Simulation summary

The reaction O-H* + SiPh(OMe)3 → O-SiPh(OMe)2* + MeOH (SiPh(OMe)3 = trimethoxy(phenyl)silane) on methylated amorphous SiO2 (a model of SiOCH), with 2.8 Si-CH3 and 1.4 OH per nm² (1.45 nm² cell) was studied in ωB97M-V//r²SCAN+rVV10 (remark: r2SCAN+rVV10 missed its lab check on barriers; one patch of a glass that a learned potential made; the slab may have a lower form), where its energy barrier with respect to the adsorbed state equals 1.38 eV and its transition-state energy relative to the separated reactants equals 0.15 eV.
The etch step (*Si)2(*SiF)Si• + CH2F2(g) → (*Si)2(*SiF)SiF + CH2F(g) (the dangling bond taking F from CH2F2) on F-terminated Si(100)-(2×1) (one F per dimer atom) (supercell cross-section 1.18 nm²) was studied in HSE06-D3(BJ)//r²SCAN+rVV10 (remark: this method missed its lab check on barriers; its electronic state is in doubt; semilocal DFT tends to lower or remove radicals' barriers), where its reaction barrier measured from the adsorbed initial state equals 1.08 eV, its transition-state energy relative to the separated reactants equals 0.72 eV, its Ea,rev (from adsorbed products) equals 1.40 eV and its overall barrier height (greatest energy of any state above any preceding one, desorption steps included) equals 1.08 eV.